Calculated properties

Task: estimate the LDA result for BaHfAs2O8 in P-3.
Answer: volume 14.8 Å³ per atom

Q: What does SG4 give for MgBa₂O₃ in P-3m1 (remark: doubtful: the cell is unstable against strain in DFT)?
A: The elastic constant C11 is 89.20 GPa, the elastic constant C12 is 93.30 GPa, the elastic constant C13 is 60.63 GPa, the elastic constant C33 is 177.6 GPa and the elastic constant C44 is 45.55 GPa.